Task: estimate the r²SCAN result for interstitial C at the metastable form of the coincidence interface of Al-terminated θ-CuAl2(001) with N-terminated WC-type TaN(0001) (most stable site, one solute atom per 1.08 nm², matched at 3:15 surface cells, rotated by 15°, TaN strained by 0.1% and -3.7%) (remark: an idealized interface, with no sites tried inside the TaN; the clean interface may be only metastable; a lower structure may exist).
Answer: shortest C–Al interatomic distance involving the solute 1.98 Å, QTAIM charge of the C solute -3.43 e and carbon solute atomic volume from Voronoi analysis 9.1 Å^3

Q: What does r²SCAN give for C interstitial at the Σ3 (111)[1-10] symmetric tilt grain boundary in CsCl-type RhAl (preferred segregation site, areal solute density 1/0.61 nm⁻²)?
A: The shortest C–Al interatomic distance involving the solute is 1.98 Å, the shortest C–Rh interatomic distance involving the solute is 2.08 Å and the carbon solute atomic volume from Voronoi analysis is 9.5 Å^3.

Q: What does r²SCAN give for interstitial C at the Σ5 (310)[001] symmetric tilt grain boundary in θ-CuAl2 (preferred segregation site, areal solute density 1/0.91 nm⁻²)?
A: The shortest C–Al interatomic distance involving the solute is 1.99 Å, the QTAIM charge of the C solute is -3.09 e and the carbon solute atomic volume from Voronoi analysis is 10.2 Å^3.